Simulation summary

amorphous Ga-Zn mixed oxide with a molar Ga-to-Zn ratio of 1:1, Zn atom (bonded to 4 O at 1.94 to 2.01 Å) (the lower in coupling of 2 such), defect-free, quenched sample 8
functional: DFT-r2SCAN
remark: such values missed their lab check; a learned potential made the glass
quadrupole coupling C_Q of ⁶⁷Zn: -13.7 MHz
field-gradient asymmetry η: 0.52

bare β-Si3N4(0001), Cl atom (in Cl4Si2; bonded to Si, and to Si of the surface; Cl-Si 2.41 Å, Cl-surface Si 2.15 Å; one of 2 alike) of reacted Si2Cl6 (split into Cl4Si2 (on N and Si) and 2 × Cl (on Si)), coverage 0.67 per nm²
functional: r2SCAN ΔSCF on r2SCAN+rVV10 geometries
remark: not checked against measurements; the surface is metastable, as it has a lower form; other products may be lower
core-level Cl 2p3/2 binding-energy shift (relative to Cl bonded to Si in gaseous Si2Cl6): -0.89 eV
initial-state part of the Cl 2p3/2 shift (relative to Cl bonded to Si in gaseous Si2Cl6): 0.61 eV
final-state (screening) part of the Cl 2p3/2 shift (relative to Cl bonded to Si in gaseous Si2Cl6): -1.50 eV

ordered In₀.₅Al₀.₅P (P4̄m2), substitutional F on the P site, with the pure elements as reservoirs
functional: rev-vdW-DF2 with HSE06 band edges
remark: not checked against measurements
formation energy with Fermi level in mid gap: -2.25 eV
most stable charge with Fermi level in mid gap: 0.00 e

B-niobium pentoxide (C2/c), substitutional Na on the Nb site
functional: DFT-HSE06
remark: the host's gap is unsure
transition level above valence band (0/-1): 1.75 eV
transition level below conduction band (0/-1): 2.33 eV
transition level above valence band (-1/-4): 1.82 eV
transition level below conduction band (-1/-4): 2.26 eV

Cu (Fm-3m), cleavage through a sheet of Al on Cu sites in the (100) plane, 3.92 Al per nm² or 1 per 4 primitive cells of the plane, neutral cell, cut between atomic planes 1.79 Å apart
functional: DFT-r2SCAN
remark: not checked against measurements
change in the rigid work of separation per Al atom (from the pure crystal's): -0.07 eV
peak traction (in rigid separation): 23.2 GPa
relative change in the peak traction (from the pure crystal's): -1.3 %

CF₂ on the AlN(0001) surface with three F atoms per four top-layer Al, coverage 1.00 per nm², intact
functional: r2SCAN+rVV10
remark: the slab has an unscreened polarization field; at best metastable, as a reacted form is lower in r2SCAN+rVV10; a bond of the surface opens
shortest bond from adsorbate C to surface Al: 2.14 Å
largest change in C-F bond length on adsorption: -0.044 Å

rhombohedral lanthanum aluminate (R3̄c), N-vacancy pair (N_O–Va_O), charge +3, C1 symmetry, local vibrational mode: the only one found about its light atoms, mainly a stretch of Al-N
functional: PBEsol at r2SCAN's lattice
remark: its lab check passed, but had no case like this; may lie within the host's longitudinal optical band
harmonic wavenumber: 777 cm-1

gaseous Ru(CO)(N2), name: carbonyl(dinitrogen)ruthenium
functional: binary-encounter-Bethe (BEB) theory on G0W0 levels//ωB97X-D3(BJ)
remark: not checked against measurements
total electron-impact ionization cross section at 50 eV: 12.9 Å²
total electron-impact ionization cross section at 70 eV: 13.7 Å²
total electron-impact ionization cross section at 100 eV: 13.5 Å²
total electron-impact ionization cross section at 200 eV: 11.1 Å²
total electron-impact ionization cross section at 500 eV: 6.75 Å²
total electron-impact ionization cross section at 1000 eV: 4.15 Å²

elementary step CH₂C(O)O* + * → CHC(O)O* + H* on Pt(111)
functional: harmonic transition-state theory on rev-vdW-DF2
remark: this method missed its lab check on barriers
log10 of the forward rate constant in s⁻¹ (200 °C): 8.1
log10 of the forward rate constant in s⁻¹ (300 °C): 9.0
log10 of the forward rate constant in s⁻¹ (400 °C): 9.7
log10 of the backward rate constant in s⁻¹ (300 °C, per site at unit coverages): 7.0

m-zirconia, Nb-Y pair (Nb_Zr–Y_Zr), in its lowest form at each charge
functional: HSEsol
remark: its two charges lie on unlike sites or axes; not checked against measurements
transition level above valence band (0/-1): 4.13 eV
pressure coefficient of the transition level's height above the valence band (0/-1): 22 meV/GPa
pressure coefficient of the transition level's depth below the conduction band (0/-1): -16 meV/GPa

monoclinic HfO2 (P21/c), Al on Hf's site next to interstitial Cu, charge +1, spin 1/2, about C1 symmetry, nucleus: Cu with 5 O at 1.90 to 2.30 Å, 1 Al at 2.49 Å and 1 Hf at 2.69 Å, part of the defect and with the most spin
functional: PBEsol on HSE06 geometries
remark: not checked against measurements
quadrupole coupling eQVzz/h of ⁶³Cu: 27.7 MHz

HBr adsorbed on Br-precovered (7.2 nm⁻²) Al-terminated Al₃Ta(110), 1.4 nm² cell
functional: r2SCAN+rVV10//rev-vdW-DF2
remark: the same calculation in rev-vdW-DF2 missed its lab check on clean surfaces; the surface itself rearranges; the layer has a lower arrangement that the search missed; may include a further rebuilding of the surface
adsorption energy (negative if bound): -0.25 eV
change in adsorption energy from the clean surface (positive if weaker): 0.05 eV

CuAu-I ordered In₀.₅Ga₀.₅As (P4̄m2), In-on-As antisite, In and Ga in alternate (001) planes (the real alloy is mostly random), charge +2
functional: DFT-r2SCAN
remark: such values missed their lab check; the ground state's spin is unsure; one k-point can split like atoms by about 0.3 eV
initial-state As 3d binding-energy shift from the perfect crystal (mean over 2 atoms 3.8 Å from the defect's centre): 0.53 eV
initial-state As 3d binding-energy shift from the perfect crystal (mean over 2 atoms 3.9 Å from the defect's centre): 0.31 eV
initial-state As 3d binding-energy shift from the perfect crystal (mean over 2 atoms 4.1 Å from the defect's centre): 0.66 eV
initial-state As 3d binding-energy shift from the perfect crystal (one atom 4.3 Å from the defect's centre): 0.27 eV
initial-state As 3d binding-energy shift from the perfect crystal (one atom 4.4 Å from the defect's centre): 0.35 eV
initial-state As 3d binding-energy shift from the perfect crystal (mean over 2 atoms 4.5 Å from the defect's centre): 0.54 eV

uncovered GaP (110) crystal face, etch step *PH2 + *PH → *P + PH3(g) (PH3 forming from PH2 and a neighbouring PH; once the site has reacted with 3 HCl), 1.25 nm² cell
functional: HSE06-D3(BJ)//r2SCAN+rVV10
remark: its k-points omit Γ, so the gap may be too wide
computed gap of the thin slab with its surface states (at the transition state): 2.25 eV

gaseous TeCl(OSiMe3), name: chloro(trimethylsiloxo)tellurium
functional: G0W0@ωB97X-D3(BJ)//ωB97X-D3(BJ)
remark: not checked against measurements
binding energy of occupied level 2 (counted from the highest, with levels of like energy grouped): 10.7 eV
binding energy of occupied level 3 (counted from the highest, with levels of like energy grouped): 10.9 eV
binding energy of occupied level 4 (counted from the highest, with levels of like energy grouped): 11.7 eV
binding energy of occupied level 5 (counted from the highest, with levels of like energy grouped): 12.0 eV
binding energy of occupied level 6 (counted from the highest, with levels of like energy grouped): 12.1 eV
binding energy of occupied level 7 (counted from the highest, with levels of like energy grouped): 13.0 eV

(0001) GaN capped with Al₂O₃, O atom (bonded to 3 Al at 1.81 to 1.97 Å; 1.6 Å from the defect's centre; 3.4 Å into the amorphous Al2O3 from the interface at the N face (000-1) of GaN) at interstitial H (charge +1; 2.1 Å into the amorphous Al2O3 from the interface at the N face (000-1) of GaN) in a stack
functional: DFT-HSE06
remark: one small model of the interface; the glass has partly ordered; includes a wider rearrangement of the stack
intrinsic-atomic-orbital (IAO) charge of O (ground state): -0.88 e